First-principles data

## HgAg2GeF8 (P2/m)
DFT-r2SCAN results
conduction-band effective mass at 3° from [101]: 0.44 m_0
effective mass of electrons along the crystallographic b axis: 0.68 m_0
conduction-band effective mass at 2° from [10−1]: 0.73 m_0

## C10H14Cl2N10O (P2/c)
r2SCAN+rVV10 results
a-axis electron effective mass: 2.6 m_0
effective mass of electrons along the crystallographic b axis: 6.3 m_0

## SrBiPaO2 (I4mm)
DFT-r2SCAN results
electron eff. mass (ab plane): 2.5 m_0
electron effective mass along c: 3.9 m_0

## In4IBr3 (Cmmm)
r2SCAN+rVV10 results
a-axis electron effective mass: 0.28 m_0
effective mass of electrons along the crystallographic b axis: 0.29 m_0
electron effective mass along c: 0.32 m_0

## GaFeAg2O4 (P-3m1)
r2SCAN+U results
electron eff. mass (ab plane): 0.66 m_0
electron effective mass along c: 0.28 m_0

## Pu3YRb4O12 (I4/mmm)
DFT-r2SCAN results
electron eff. mass (ab plane): 13 m_0
electron effective mass along c: 15 m_0

## SrB5O7F3 (Cmc21)
DFT-r2SCAN results
effective mass of electrons along the crystallographic b axis: 0.55 m_0
electron effective mass along c: 0.65 m_0
a-axis electron effective mass: 0.70 m_0

## CrBeSm3S7 (P63)
DFT-r2SCAN results
electron eff. mass (ab plane): 9.0 m_0
electron effective mass along c: 1.5 m_0

## BiCrS3 (P21/m)
r2SCAN+rVV10 results
electron effective mass in a direction tilted 4 degrees from the a axis: 0.62 m_0
effective mass of electrons along the crystallographic b axis: 1.1 m_0
electron effective mass at 4° from the normal to the ab plane: 2.5 m_0

## SbF5 (C2/c)
r2SCAN+rVV10 results
electron effective mass along c: 0.73 m_0
effective electron mass along a*: 0.90 m_0
effective mass of electrons along the crystallographic b axis: 0.92 m_0

## ordered Cs1.5K0.5CdPb (Pm)
DFT-r2SCAN results
effective mass of electrons along the crystallographic b axis: 0.47 m_0
conduction-band effective mass at 11° from [10−1]: 0.73 m_0
conduction-band effective mass at 7° from [101]: 2.1 m_0

## MnKICl2 (P21/m)
r2SCAN+U+rVV10 results
effective mass of electrons along the crystallographic b axis: 3.7 m_0
effective electron mass at 7° to the a* axis: 13 m_0
effective electron mass at 7° to the c direction: 16 m_0

## CaAsP (Cc)
DFT-r2SCAN results
effective mass of electrons along the crystallographic b axis: 0.33 m_0
effective electron mass at 2° to the c direction: 0.52 m_0
effective electron mass at 2° to the a* axis: 0.88 m_0

## Cs3MgCd2Cl9 (P-3m1)
r2SCAN+rVV10 results
electron eff. mass (ab plane): 0.32 m_0
electron effective mass along c: 0.35 m_0

## Ba2TiS4 (P21/m)
r2SCAN+rVV10 results
effective mass of electrons along the crystallographic b axis: 1.1 m_0
effective electron mass at 7° to the c direction: 1.6 m_0
effective electron mass at 7° to the a* axis: 10 m_0

## Ra2NpCmO6 (C2/m)
DFT-r2SCAN results
electron effective mass along c: 3.8 m_0
effective mass of electrons along the crystallographic b axis: 4.1 m_0

## PdLa2CaO6 (P21/c)
DFT-r2SCAN results
effective mass of electrons along the crystallographic b axis: 1.9 m_0
electron effective mass in a direction tilted 15 degrees from the a axis: 2.8 m_0
electron effective mass at 15° from the normal to the ab plane: 3.0 m_0

## Ga3NaK2F12 (R-3m)
DFT-r2SCAN results
electron eff. mass (ab plane): 0.55 m_0
electron effective mass along c: 0.63 m_0

## AuInTe2 (Pbcn)
r2SCAN+rVV10 results
a-axis electron effective mass: 0.28 m_0
electron effective mass along c: 0.40 m_0
effective mass of electrons along the crystallographic b axis: 1.1 m_0

## W3Se2S4 (P-6m2)
r2SCAN+rVV10 results
electron eff. mass (ab plane): 0.30 m_0

## Li7Nb8O24 (P1)
DFT-r2SCAN results
conduction-band effective mass at 6° from [1−10]: 14 m_0
electron effective mass in a direction tilted 29 degrees from the a axis: 21 m_0

## C12H20MnN6O8S2 (C2/m)
r2SCAN+rVV10 results
effective electron mass at 6° to the c direction: 2.7 m_0
effective mass of electrons along the crystallographic b axis: 6.2 m_0
effective electron mass at 6° to the a* axis: 10 m_0

## PaCs2S3 (Cmcm)
r2SCAN+rVV10 results
electron effective mass along c: 11 m_0

## C14H10BrMnN2O3S (P-1)
r2SCAN+rVV10 results
conduction-band effective mass at 26° from [10−1]: 2.2 m_0
conduction-band effective mass at 13° from [1−11]: 14 m_0
effective electron mass at 20° to the b* axis: 18 m_0